r2SCAN+rVV10 gives the (101) surface of TbBiTe (P4/nmm) a γ_surf of 0.7 J/m². r2SCAN gives the (210) surface of CdSiN2 (Pna21) (remark: may be polar) a γ_surf of 1.9 J/m². r2SCAN predicts that a Ga16As15I(11-20) slab (P3m1, #156) has a γ_surf of 0.5 J/m². r2SCAN predicts that the (111) surface of ScTiAl4 (F-43m) has a γ_surf of 1.4 J/m². r2SCAN+rVV10 predicts that the (111) surface plane of Rh2ZnTe (rhodium zinc telluride) (Fm-3m, #225) has a γ_surf of 0.7 J/m². r2SCAN predicts that an intermetallic Nb4PdPt8Au2(001) slab (Cm, #8) has a γ_surf of 1.1 J/m². r2SCAN+rVV10 gives the (312) surface plane of TiSb2 (titanium antimonide) (I4/mcm, #140) a γ_surf of 1.1 J/m². r2SCAN gives an intermetallic Sm5NiBi2(110) slab (I4/mcm, #140) a γ_surf of 0.8 J/m². r2SCAN predicts that the (010) surface of TaNb2O6 (P21/c) (remark: perhaps lowered by a distortion) has a γ_surf of 1.2 J/m². r2SCAN predicts that the (11-22) surface of BaMg3Sb3 (P63/mmc) has a γ_surf of 0.3 J/m². r2SCAN predicts that an intermetallic Fe8Ga(01-13) slab (P-3m1, #164) has a γ_surf of 2.3 J/m². r2SCAN gives a Sc7Ga(AsO4)8(210) slab (P-4m2, #115) a γ_surf of 0.9 J/m². PBEsol predicts that the (01-12) surface plane of CoNiGa2Ge (cobalt nickel gallium germanide) (P3m1, #156) (no spin) has a γ_surf of 1.6 J/m². r2SCAN+rVV10 predicts that the (110) surface plane of MgIn2SnN4 (magnesium indium tin nitride) (Pmn2_1, #31) has a γ_surf of 1.7 J/m². r2SCAN gives a Li2Ca11Mg21Ge2O36(10-10) slab (P3m1, #156) (remark: may be polar) a γ_surf of 1.8 J/m². r2SCAN+rVV10 predicts that a CsTaWO5F2(010) slab (Cm, #8) has a γ_surf of 1.1 J/m². r2SCAN+rVV10 predicts that the (112) surface plane of SrMgCl4 (strontium magnesium chloride) (I4_1/a, #88) has a γ_surf of 0.4 J/m². r2SCAN predicts that the (20-3) surface of Y2ThNi2 (C2/m) (no spin) has a γ_surf of 1.0 J/m². r2SCAN predicts that the (0001) surface of Mg3Ga2Te4O18 (P321) has a γ_surf of 1.1 J/m². r2SCAN predicts that the (011) surface plane of LaZr2N4 (lanthanum zirconium nitride) (Pnma, #62) has a γ_surf of 1.1 J/m². r2SCAN+rVV10 gives the (110) surface plane of Li3TaSe4 (lithium tantalum selenide) (P-43m, #215) a γ_surf of 0.3 J/m². r2SCAN predicts that the (201) surface of MgMnTa4O12 (Cmmm) has a γ_surf of 1.2 J/m². r2SCAN gives the (111) surface plane of ThRu2Si2 (thorium ruthenium silicide) (Fddd, #70) a γ_surf of 1.6 J/m². r2SCAN+rVV10 gives the (211) surface plane of CdSb2 (cadmium antimonide) (I4_122, #98) a γ_surf of 0.5 J/m². r2SCAN predicts that an intermetallic ZrGa3(118) slab (I4/mmm, #139) has a γ_surf of 1.0 J/m². r2SCAN gives a corundum-type In2O3(0001) slab a γ_surf of 1.4 J/m². r2SCAN predicts that the (10-11) surface plane of TaNb2N3 (tantalum niobium nitride) (P-6m2, #187) has a γ_surf of 3.0 J/m². r2SCAN predicts that the (201) surface of Pd5Cu2Ge (Pbam) has a γ_surf of 1.4 J/m². r2SCAN gives a SrLaCuZnSi2(01-13) slab (P3m1, #156) a γ_surf of 1.1 J/m². PBEsol gives the (111) surface plane of Sc2Hf2TaSi3 (scandium hafnium tantalum silicide) (Cmcm, #63) a γ_surf of 2.0 J/m². r2SCAN+rVV10 gives a Cs2ScTiO3N(001) slab (P2_1/m, #11) a γ_surf of 0.2 J/m². r2SCAN+rVV10 predicts that an ordered Hg0.75Cd0.25Se(120) slab (Pmn2_1, #31) has a γ_surf of 0.3 J/m².